[TPSS] wurtzite CdS (P63mc), Br substituting for S, 25% Br (remark: doubtful): total magnetic moment per cell = 0.204 μB, largest atomic spin magnetic moment = 0.038 μB
[PBE] SnSi3C4 (P-43m), Ga substituting for Si, 1 in 12 (remark: doubtful): total magnetic moment per cell = 0.351 μB, largest atomic spin magnetic moment = 0.015 μB
[PBE+D3(BJ)] AgNaN₂O₄ (Cm), C replacing N (site 2 of 2), 25% C: total magnetic moment per cell = 1 μB, largest atomic spin magnetic moment = 0.174 μB
[PBE] ordered Ge₁.₅Si₁.₅N₄ (P6̄), neutral Ge vacancy defect, 28-atom cell: total magnetic moment per cell = 3.991 μB, largest atomic spin magnetic moment = 0.767 μB
[PBE] GeSi₂N₄ (P2₁/m), vanadium replacing Si (site 1 of 2), 1 in 8: total magnetic moment per cell = 1 μB, largest atomic spin magnetic moment = 1.024 μB
[PBE] BiScSb₂Se₃Te₃, Sn replacing Sb (next to 2 Se and 4 Te) in a sheet, 1 in 4 (remark: doubtful): total magnetic moment per cell = 0.307 μB, largest atomic spin magnetic moment = 0.037 μB
[revTPSS] Al₃NO₃ (R3̄m), Si replacing N, 1 in 4 (remark: doubtful): total magnetic moment per cell = 0.105 μB, largest atomic spin magnetic moment = 0.025 μB
[PBEsol] Al₂GaN₃ (P3m1), Sn replacing Ga, 1 in 4 (remark: doubtful): total magnetic moment per cell = 0.424 μB, largest atomic spin magnetic moment = 0.040 μB
[PBEsol] ordered Hf₀.₇₅Zr₀.₂₅O₂ (P4̄m2), neutral Zr vacancy defect, 48-atom cell: total magnetic moment per cell = 4 μB, largest atomic spin magnetic moment = 0.577 μB
[r²SCAN+D4] wurtzite AlAs (P6₃mc), neutral Al vacancy defect, 72-atom cell (remark: doubtful): total magnetic moment per cell = 0.499 μB, largest atomic spin magnetic moment = 0.088 μB
[r²SCAN+rVV10] SnCs₂I₆ double perovskite, Te replacing I, 1 in 24 (remark: doubtful: the moment doesn't fit the electron count, so bands are partly filled on this k-mesh): total magnetic moment per cell = 1.25 μB, largest atomic spin magnetic moment = 0.529 μB
[PBEsol] WMoS2Se2 (P3m1), Br substituting for S (next to 3 Mo), 1 in 8 (remark: doubtful): total magnetic moment per cell = 0.048 μB, largest atomic spin magnetic moment = 0.015 μB